[r²SCAN+U+rVV10] Fr₂KCrCl₆ in Fm3̄m: computed smallest direct band-gap energy Eg,dir = 3.05 eV, computed electronic band gap Eg with SOC included = 3.04 eV